Calculated properties

1. amorphous SiO2 with a surface OH density of 4.1 nm⁻², C atom (in a molecule with no bond to the surface; bonded to 3 H and N; one of 10 alike) of intact adsorbed Ta(NMe2)5, adsorption density 0.69 nm⁻²: HSE06 ΔSCF on r²SCAN+rVV10 geometries (remark: not checked against measurements; one small patch, and a learned potential made the glass; the surface is metastable, as it has a lower form; at best metastable, as a reacted form is lower) core-level C 1s binding-energy shift (relative to C bonded to 3 H and N in gaseous Ta(NMe2)5) -0.05 eV